Computed values

With GGA-PBEsol, we obtain for AgCu2In in F-43m a lowest zone-center optical phonon frequency (negative if imaginary) of 115.6 cm⁻¹.
With r2SCAN+D3(BJ), we obtain for Sb2S3 in C2/m a lowest zone-center optical phonon frequency (negative if imaginary) of 37.90 cm⁻¹, an ε∞ (isotropic average) of 9.448 and a zero-frequency electronic refractive index (directional average) of 3.074. Experimentally, Sb2S3 (amorphous) has a refractive index of 3.148 (at 633 nm, ellipsometry). Experimentally, Sb2S3 (phase not stated) has an electronic permittivity of 7.2 (single crystal, in the basal plane, 90 K, far-infrared reflectivity).
Calculations on HfGeO4 in Cmmm with r²SCAN yield a lowest zone-center optical phonon frequency (negative if imaginary) of 140.9 cm⁻¹.
Calculations on rutile SnO2 with CHGNet 0.3.0 (machine-learned potential) yield a lowest zone-center optical phonon frequency (negative if imaginary) of 95.53 cm⁻¹.